{"formula": "pristine (0001) facet of alpha-Al2O3", "case": "band of the Al-N stretch of N bonded to Al and two C (mixed with the motion of the slab's own bonds; one mode per cell) at the reacting site after the step SiMe3(NMe2) → SiMe3* + NMe2*, simulation cell of 1.4 nm²", "xc": "rev-vdW-DF2", "remark": "such values missed their lab check in r2SCAN+rVV10; the product may have lower forms", "harmonic vibrational wavenumber ν̃ [cm-1]": 650}
{"formula": "4H-silicon carbide", "case": "interstitial hydrogen adjacent to the carbon self-interstitial, 4H polytype, charge 0, Cs symmetry, local vibrational mode: the 3rd highest of 7, shared by the defect's C and H", "xc": "r²SCAN", "ω_harm [cm-1]": 1404, "harmonic vibrational wavenumber after ¹²C → ¹³C isotopic substitution of the defect's C [cm-1]": 1381, "ω_harm (¹²C → ¹³C at one C 1.40 Å from defect C) [cm-1]": 1379}
{"formula": "AlN(10-10), with one NH2 on each top Al and one H on each top N", "case": "gain peak (mostly the antisymmetric deformation of CH3 bonded to N; the lower in wavenumber of 2 such) in the infrared difference spectrum (after less before, reacting groups only, field normal to the surface, 20 cm-1 line width) of the step N-H* + Hf(NMe2)4 → N-Hf(NMe2)3* + HNMe2, 0.9 nm² cell", "xc": "r²SCAN+rVV10", "remark": "noisy force constants; the product may have lower forms", "harmonic vibrational wavenumber ν̃ [cm-1]": 1463}
{"formula": "Ge(100)-(2×1), with one H on each dimer atom", "case": "band of the symmetric Mo-O stretch of O bonded to Mo (one mode per cell) at the reacting site after the step Ge-H* + MoO2Cl2 → Ge-MoO2Cl* + HCl, 1.3 nm² cell", "xc": "rev-vdW-DF2", "remark": "the product may have lower forms", "harmonic vibrational wavenumber ν̃ [cm-1]": 974}
{"formula": "hydroxylated monoclinic HfO2(-111), with 2.3 terminal OH and 2.3 bridging OH per nm²", "case": "band of the antisymmetric Hf-O stretch of O bonded to three Hf (mixed with the skeletal bend at Hf bonded to Cl and six O; one mode per cell) at the reacting site after the step O-H* + HfCl4 → O-HfCl3* + HCl, 1.3 nm² cell", "xc": "GGA-PBEsol", "remark": "such values missed their lab check in r2SCAN+rVV10; the product may have lower forms", "harmonic vibrational wavenumber ν̃ [cm-1]": 654}
{"formula": "diamond cubic silicon", "sg": "Fd-3m", "case": "interstitial oxygen adjacent to interstitial hydrogen, charge -1, Cs symmetry, local vibrational mode: the 2nd highest of 5, an asymmetric Si-O-Si stretch", "xc": "PBEsol at r²SCAN's lattice", "ω_harm (64-site cell, 1 k-point) [cm-1]": 1006}
{"formula": "gaseous Sn(NH2)⁻", "case": "triplet, anion of: amidotin", "xc": "ωB97X-D3(BJ)", "harmonic wave number ν̃ of vibration 1 of 6 in order of increasing energy [cm-1]": 456, "harmonic wave number ν̃ of vibration 2 of 6 in order of increasing energy [cm-1]": 544, "harmonic wave number ν̃ of vibration 3 of 6 in order of increasing energy [cm-1]": 688, "harmonic wave number ν̃ of vibration 4 of 6 in order of increasing energy [cm-1]": 1553, "harmonic wave number ν̃ of vibration 5 of 6 in order of increasing energy [cm-1]": 3495, "harmonic wave number ν̃ of vibration 6 of 6 in order of increasing energy [cm-1]": 3583}
{"formula": "Si0.5Ge0.5(100)-(2×1) with the single dangling bond of every dimer atom passivated by H", "case": "band of the Ge-H stretch of GeH bonded to two Ge and Si (one mode per cell) at the reacting site after the step Si-H* + Hf(NMe2)4 → Si-Hf(NMe2)3* + HNMe2, simulation cell of 1.2 nm²", "xc": "GGA-PBEsol", "remark": "one random arrangement of the alloy; the product may have lower forms", "harmonic vibrational wavenumber ν̃ [cm-1]": 1954}
{"formula": "hydroxylated α-cristobalite SiO2(101) (single silanols, 4.9 OH/nm²)", "case": "band of the bend of CH bonded to two C and Ru (mixed with the C-C stretch of CH bonded to two C and Ru; umbrella of CH3 bonded to C; the highest in wavenumber of 5 such; 2 modes per cell) at the reacting site after the step O-H* + Ru(EtCp)(dmpd) → O-Ru(EtCp)* + Hdmpd (dmpd = 2,4-dimethylpentadienyl), simulation cell of 1.6 nm²", "xc": "r²SCAN+rVV10", "remark": "such values missed their lab check in r2SCAN+rVV10; the product may have lower forms", "intensity-weighted mean harmonic frequency [cm-1]": 1400}
{"formula": "beta-silicon nitride", "case": "magnesium at the silicon position adjacent to carbon at the silicon position, charge -1, C1 symmetry, local vibrational mode: the highest of 3 found about its light atoms, mainly a stretch of N-C", "xc": "PBEsol at r²SCAN's lattice", "remark": "further local modes may be missing", "ω_harm [cm-1]": 1445}
{"formula": "gaseous PbF2⁻", "case": "doublet, anion of: lead difluoride", "xc": "ωB97X-D3(BJ)", "harmonic wave number ν̃ of vibration 1 of 3 in order of increasing energy [cm-1]": 138, "harmonic wave number ν̃ of vibration 2 of 3 in order of increasing energy [cm-1]": 408, "harmonic wave number ν̃ of vibration 3 of 3 in order of increasing energy [cm-1]": 428}
{"formula": "gaseous MoO3⁺", "case": "doublet, cation of: molybdenum trioxide", "xc": "ωB97X-D3(BJ)", "harmonic wave number ν̃ of vibration 1 of 6 in order of increasing energy [cm-1]": 222, "harmonic wave number ν̃ of vibration 2 of 6 in order of increasing energy [cm-1]": 231, "harmonic wave number ν̃ of vibration 3 of 6 in order of increasing energy [cm-1]": 381, "harmonic wave number ν̃ of vibration 4 of 6 in order of increasing energy [cm-1]": 726, "harmonic wave number ν̃ of vibration 5 of 6 in order of increasing energy [cm-1]": 1070, "harmonic wave number ν̃ of vibration 6 of 6 in order of increasing energy [cm-1]": 1131}
{"formula": "zincite (zinc oxide)", "case": "interstitial hydrogen adjacent to nitrogen at the oxygen position, charge 0, Cs symmetry, local vibrational mode: the highest of 3, mainly a stretch of N-H", "xc": "RPBE at r²SCAN's lattice", "ω_harm [cm-1]": 3248}
{"formula": "gaseous TaClBr⁻", "case": "triplet, anion of: bromochlorotantalum", "xc": "ωB97X-D3(BJ)", "remark": "a ground state's spin is unsure", "harmonic wave number ν̃ of vibration 1 of 4 in order of increasing energy [cm-1]": 52, "harmonic wave number ν̃ of vibration 2 of 4 in order of increasing energy [cm-1]": 52, "harmonic wave number ν̃ of vibration 3 of 4 in order of increasing energy [cm-1]": 221, "harmonic wave number ν̃ of vibration 4 of 4 in order of increasing energy [cm-1]": 334}
{"formula": "gaseous IrHCl", "case": "name: chlorohydridoiridium", "xc": "ωB97X-D3(BJ)", "harmonic wave number ν̃ of vibration 1 of 3 in order of increasing energy [cm-1]": 410, "harmonic wave number ν̃ of vibration 2 of 3 in order of increasing energy [cm-1]": 511, "harmonic wave number ν̃ of vibration 3 of 3 in order of increasing energy [cm-1]": 2418}
{"formula": "monoclinic gallium oxide", "case": "zinc at the gallium position adjacent to carbon at the oxygen position, charge +3, at a 4-fold site of Ga and a 3-fold site of O, C1 symmetry, local vibrational mode: the highest of 3, mainly a stretch of O-C", "xc": "PBEsol at r²SCAN's lattice", "remark": "its lab check passed, but had no case like this", "ω_harm [cm-1]": 1476}
{"formula": "wurtzite GaN", "sg": "P63mc", "case": "Al on Ga's site next to interstitial F, charge +1, Cs symmetry, local vibrational mode: the highest of 7", "xc": "RPBE at r²SCAN's lattice", "ω_harm [cm-1]": 781}
{"formula": "bare Mo(110)", "case": "band of the up-and-down vibration of H bonded to three Mo (mixed with the in-plane vibration of H bonded to three Mo; one mode per cell) at the reacting site before the step F* + H* → HF (earlier: HF dissociates at a bond to H), 1.1 nm² cell", "xc": "r²SCAN+rVV10", "remark": "such values missed their lab check in r2SCAN+rVV10", "harmonic vibrational wavenumber ν̃ [cm-1]": 1164, "ν̃_harm with H replaced by ²H [cm-1]": 823}
{"formula": "pristine Cu(111)", "case": "band of the up-and-down vibration of H bonded to three Cu (one mode per cell) at the reacting site after the step EtSH → SEt* + H* (EtSH dissociates at a bond to H), simulation cell of 0.9 nm²", "xc": "GGA-PBEsol", "remark": "such values missed their lab check in r2SCAN+rVV10; the product may have lower forms", "harmonic vibrational wavenumber ν̃ [cm-1]": 1102}
{"formula": "sinoite (disilicon dinitride oxide)", "case": "interstitial hydrogen adjacent to phosphorus at the silicon position, charge -2, C1 symmetry, local vibrational mode: the highest of 2, mainly a stretch of N-H", "xc": "RPBE at r²SCAN's lattice", "remark": "may depend on the cell's size and k-points; rough, as the stretch pulls hard on its neighbours", "ω_harm [cm-1]": 2424}
{"formula": "gaseous InHI", "case": "name: hydridoiodoindium", "xc": "ωB97X-D3(BJ)", "harmonic wave number ν̃ of vibration 1 of 3 in order of increasing energy [cm-1]": 211, "harmonic wave number ν̃ of vibration 2 of 3 in order of increasing energy [cm-1]": 430, "harmonic wave number ν̃ of vibration 3 of 3 in order of increasing energy [cm-1]": 1636}
{"formula": "HZO (HfZrO4)", "sg": "Pc", "case": "interstitial hydrogen adjacent to scandium at the hafnium position, polar orthorhombic phase, Hf and Zr in alternate (001) planes, charge +1, C1 symmetry, local vibrational mode: the highest of 3, mainly a stretch of O-H", "xc": "RPBE at r²SCAN's lattice", "ω_harm [cm-1]": 3417}
{"formula": "gaseous YO(OH)", "case": "name: hydroxooxoyttrium", "xc": "ωB97X-D3(BJ)", "harmonic wave number ν̃ of vibration 1 of 6 in order of increasing energy [cm-1]": 148, "harmonic wave number ν̃ of vibration 2 of 6 in order of increasing energy [cm-1]": 421, "harmonic wave number ν̃ of vibration 3 of 6 in order of increasing energy [cm-1]": 478, "harmonic wave number ν̃ of vibration 4 of 6 in order of increasing energy [cm-1]": 589, "harmonic wave number ν̃ of vibration 5 of 6 in order of increasing energy [cm-1]": 855, "harmonic wave number ν̃ of vibration 6 of 6 in order of increasing energy [cm-1]": 3973}
{"formula": "clean Si0.75Ge0.25(001)-2×1", "case": "band of the symmetric stretch of H bonded to two Si (one mode per cell) at the reacting site after the step Si2H6(g) → Si2H5* + H* (at the two atoms of one dimer (bare Si and bare Si)), simulation cell of 2.4 nm²", "xc": "rev-vdW-DF2", "remark": "the product may have lower forms", "harmonic vibrational wavenumber ν̃ [cm-1]": 946}